First-principles data

Task: estimate the SevenNet-l3i5 (machine-learned potential) result for Au6Ag5Sn (space group C2/m).
Answer: formation energy per atom -0.05 eV per atom

Q: What does r2SCAN give for CdGePAs (space group I2_12_12_1, #24)?
A: The formation energy per atom is -0.16 eV per atom.

Task: estimate the rev-vdW-DF2 result for W2MoSe2S2Te2 (space group Cm, #8).
Answer: formation energy per atom -0.54 eV per atom

Task: estimate the LDA result for Nb2IrSi2 (space group P4/mbm) (remark: doubtful: it includes the strain energy of another functional's geometry).
Answer: formation energy per atom -0.70 eV per atom

Task: estimate the MACE-MPA-0 (machine-learned potential) result for AgCu7 (space group I4/mmm, #139).
Answer: formation energy per atom 0.05 eV per atom

Q: What does PBEsol give for Sc2TaV5Ru8 (space group I4/mmm, #139)?
A: The formation energy per atom is -0.33 eV per atom.

Q: What does HSE06 give for ZnInSn (space group F-43m, #216) (remark: doubtful: it includes the strain energy of another functional's geometry)?
A: The formation energy per atom is 0.09 eV per atom.

Task: estimate the r2SCAN-L result for Ba2PtCuZn6 (space group R-3m) (remark: doubtful: it includes the strain energy of another functional's geometry).
Answer: formation energy per atom -0.34 eV per atom

Task: estimate the r2SCAN result for ZrTiAg (space group P4/nmm, #129).
Answer: formation energy per atom -0.06 eV per atom

Q: What does r2SCAN give for Zr2InN (space group Cmcm, #63)?
A: The formation energy per atom is -1.15 eV per atom.

Q: What does HSE06 give for CaHfIr (space group P4/nmm, #129) (remark: doubtful: it includes the strain energy of another functional's geometry)?
A: The formation energy per atom is -0.65 eV per atom.

Q: What does r2SCAN give for SrPbSi (space group Pnma, #62)?
A: The formation energy per atom is -0.26 eV per atom.

Q: What does HSE06 give for K2Li2PbO4 (space group C2/m, #12)?
A: The formation energy per atom is -1.46 eV per atom.

Task: estimate the BLYP result for MgHf3Ti2Ni6 (space group Immm) (remark: doubtful: it includes the strain energy of another functional's geometry).
Answer: formation energy per atom -0.41 eV per atom

Task: estimate the MACE-MPA-0 (machine-learned potential) result for ZrTi4Co (space group P4/mmm, #123).
Answer: formation energy per atom -0.12 eV per atom

Q: What does r2SCAN give for Co2Ni3 (space group R-3m, #166)?
A: The formation energy per atom is 0.00 eV per atom.